Computed values

| Compound | Symmetry | Theory | Remark | Energy of mixing from Na3PS4 and Na3AsS4 in the P-421c structure [meV/atom] |
|---|---|---|---|---|
| Na6AsPS8 | P-4 | PBE+D3(BJ) | doubtful: it includes the strain energy of another functional's geometry | 0.902 |